{"compound": "K3Y2HfS6", "space_group": "C2/m", "method": "r²SCAN", "formation energy from the elements [eV/atom]": -2.00}
{"compound": "MgNi4O8", "space_group": "R-3m", "method": "r²SCAN+U", "largest local spin moment inside an integration sphere [μB]": 1.70}
{"compound": "TiVCP", "space_group": "P-6m2", "method": "r²SCAN", "N(E_F) [per eV per atom]": 0.33}
{"compound": "Y2Rh6P", "space_group": "Fm-3m", "method": "r²SCAN", "elastic constant C11 [GPa]": 272, "elastic constant C12 [GPa]": 138, "elastic constant C44 [GPa]": 52.4}
{"compound": "YPtAl2", "space_group": "Cmcm", "method": "r²SCAN", "elastic shear modulus [GPa]": 61.9, "Young's modulus of elasticity [GPa]": 155, "lateral contraction ratio ν": 0.25, "mass per unit volume [g cm⁻³]": 7.38, "B [GPa]": 101, "universal elastic anisotropy index": 0.58}
{"compound": "Tl3Sm3NpS8", "space_group": "R-3m", "method": "r²SCAN+rVV10", "formation energy from the elements [eV/atom]": -1.72}
{"compound": "Rb2MoAs2O9", "space_group": "P-1", "method": "r²SCAN", "mean atomic volume [Å3/atom]": 17.0}
{"compound": "U2AmO6", "space_group": "P2", "method": "r²SCAN+U", "spontaneous magnetization [T]": 0.86}
{"compound": "ordered LiHg0.2Cd0.8", "space_group": "P4/mmm", "method": "r²SCAN", "Drude plasma frequency [eV]": 7.49, "root-mean-square Fermi velocity [×10⁵ m/s]": 11.4, "ρ_0 × λ [×10⁻¹⁶ Ω m²]": 10.4, "minimum plasma frequency [eV]": 7.41, "maximum plasma energy ħω_p [eV]": 7.66, "resistivity scaling figure of merit ρλ for the best axis [×10⁻¹⁶ Ω m²]": 10.2}
{"compound": "Zr6Ru7Al16", "space_group": "Fm-3m", "method": "r²SCAN", "occupation n_4d per Zr atom": 3.0, "band center ε_4d − E_F of occupied Zr states [eV]": -1.98, "occupation n_4d per Ru atom": 7.6, "band center ε_4d − E_F of occupied Ru states [eV]": -2.51, "occupation n_3p per Al atom": 2.1, "band center ε_3p − E_F of occupied Al states [eV]": -3.55}
{"compound": "Na2HAt", "space_group": "P4/nmm", "method": "r²SCAN", "V_zz(H) [×10²¹ V/m²]": -0.01, "EFG asymmetry parameter η at the H site": 0.00, "H NQCC (absolute value) [MHz]": 0.0007, "max. NQR freq. (H) [MHz]": 0.0005, "V_zz(At) [×10²¹ V/m²]": -4.83, "EFG asymmetry parameter η at the At site": 0.00}
{"compound": "MoNi3Pt12", "space_group": "P4/mmm", "method": "r²SCAN", "Fermi-level DOS including spin-orbit effects [per eV per atom]": 1.12}
{"compound": "Tl2PdI2Br2", "space_group": "Pmm2", "method": "r²SCAN+rVV10", "DOS effective mass m_d* of the conduction band [m_e]": 0.79, "effective density of states in the conduction band at 300 K [cm⁻³]": 1.8e+19, "splitting between the lowest and second-lowest conduction bands [eV]": 2.82, "hole effective mass m_h* [m_e]": 0.54, "DOS effective mass m*_DOS (holes) [m_e]": 0.51, "effective valence band density of states (300 K) [cm⁻³]": 9.1e+18}
{"compound": "Ti6CoTe2", "space_group": "P-62m", "method": "r²SCAN", "bulk elastic modulus [GPa]": 130}
{"compound": "La4Pd3Pt", "space_group": "Pmm2", "method": "r²SCAN", "formation energy from the elements [eV/atom]": -0.95}
{"compound": "FeCo2", "space_group": "I4/mmm", "method": "r²SCAN", "mean Bader atomic volume of iron [Å³]": 10.8, "mean Bader atomic volume of cobalt [Å³]": 11.5}
{"compound": "CaEu2Te3", "space_group": "P-3m1", "method": "HSE06", "calculated smallest direct gap [eV]": 1.52}
{"compound": "BaAuBi2", "space_group": "Cmcm", "method": "r²SCAN+rVV10", "avg. Im ε_inter for λ from 800 to 2500 nm": 16}
{"compound": "Sr2Ag3", "space_group": "Cmcm", "method": "r²SCAN", "elastic shear modulus [GPa]": 14.6, "Young's modulus of elasticity [GPa]": 38.6, "lateral contraction ratio ν": 0.32, "mass per unit volume [g cm⁻³]": 5.74, "B [GPa]": 34.0, "universal elastic anisotropy index": 0.36}
{"compound": "C16H20N2O8", "space_group": "P-1", "method": "r²SCAN+rVV10 shifted to the HSE06 gap", "n(589 nm) at 31° from c": 1.51, "index of refraction at 32° to the b-axis for a wavelength of 589 nm": 1.92, "index of refraction at 58° to the b-axis for a wavelength of 589 nm": 2.91}
{"compound": "CaZn7Al5", "space_group": "Imm2", "method": "r²SCAN", "hyperbolic spectral bandwidth Δ(ħω) [eV]": 0.00, "avg. Im ε_inter for λ from 800 to 2500 nm": 79}
{"compound": "Ca3Fe2N4", "space_group": "Imm2", "method": "r²SCAN", "mean Bader atomic volume of calcium [Å³]": 13.5, "mean Bader atomic volume of iron [Å³]": 16.3, "mean Bader atomic volume of nitrogen [Å³]": 18.3}
{"compound": "Rb4TeS", "space_group": "P4/mmm", "method": "r²SCAN with spin–orbit coupling", "spin splitting of the valence band [meV]": 0.00, "valence-band spin-splitting coefficient α [eV Å]": 0.00, "spin splitting Δ_CB [meV]": 0.00, "k-linear conduction-band spin-splitting coefficient [eV Å]": 0.00}
{"compound": "Ag(AsF6)F", "space_group": "Imma", "method": "r²SCAN shifted to the HSE06 gap", "real part of the refractive index for E ∥ a at 589 nm": 2.15, "index of refraction for b-polarized light (589 nm)": 1.46, "n_c(589 nm)": 1.47}